Within DFT (PBEsol), Ta2Ni4AlGe5 (I4/mmm) (remark: doubtful: the cell and its end members may not have kept one structure) is found to have an energy of mixing ΔE_mix (reference states: TaNi2Al3 and TaNi2Ge3, both in space group P4/mmm) of -15.95 meV per atom.